DFT results

1. α-cristobalite SiO2(101) with 4.9 Si-H per nm², surface Si atom (bonded to 4 O; 1.5 Å below the surface's top heavy atom; one of 4 alike): r2SCAN+rVV10 shortest bond length Si-O 1.61 Å, longest bond length Si-O 1.62 Å